Computed values

DFT-PBEsol gives W occupying a Co site at the coincidence-site-lattice Σ5 (310)[001] symmetric tilt boundary in fluorite CoSi₂ (solute concentration at the boundary of 1 atom/0.89 nm²) (remark: not checked against measurements; a lower, rearranged form isn't counted; the solute relaxes over 1 Å off that site) a segregation energy from its most stable form, off the lattice sites beside an empty Co site, in bulk CoSi2 (negative if bound) (most stable site) of -2.13 eV.